{"compound": "triclinic CsSiTe3", "space_group": "P-1", "method": "PBEsol", "Debye temperature from elastic constants [K]": 114.5}
{"compound": "trigonal MgO6S2Zn7", "space_group": "P3m1", "method": "SevenNet-l3i5 (machine-learned potential)", "Debye temperature from elastic constants [K]": 368.0}
{"compound": "tetragonal GeVW", "space_group": "I4mm", "method": "PBEsol", "Debye temperature from elastic constants [K]": 376.5}
{"compound": "hexagonal AlGaY", "space_group": "P-6m2", "method": "PBEsol", "remark": "doubtful: it relaxed to a cell whose proportions differ from the given one's by over 8%", "Debye temperature from elastic constants [K]": 408.8}
{"compound": "tetragonal Cu2RhSc", "space_group": "P4/mmm", "method": "HSE06", "Debye temperature from elastic constants [K]": 371.5}
{"compound": "MgSb2", "space_group": "Immm", "method": "PBEsol", "Debye temperature from elastic constants [K]": 236.2}
{"compound": "tetragonal BaCuLa2", "space_group": "P4mm", "method": "PBEsol", "Debye temperature from elastic constants [K]": 164.6}
{"compound": "orthorhombic SSc3", "space_group": "Cmcm", "method": "PBEsol", "Debye temperature from elastic constants [K]": 448.3}
{"compound": "monoclinic Cs2PbS4Th", "space_group": "P2/m", "method": "MACE-MPA-0+D3(BJ) (machine-learned potential)", "Debye temperature from elastic constants [K]": 198.4}
{"compound": "monoclinic CsH4N2Rb", "space_group": "Pm", "method": "r2SCAN", "Debye temperature from elastic constants [K]": 198.1}
{"compound": "triclinic AuS2Sb", "space_group": "P-1", "method": "PBEsol", "Debye temperature from elastic constants [K]": 139.5}
{"compound": "monoclinic C4Ta2TiV", "space_group": "P2/m", "method": "PBEsol", "Debye temperature from elastic constants [K]": 707.4}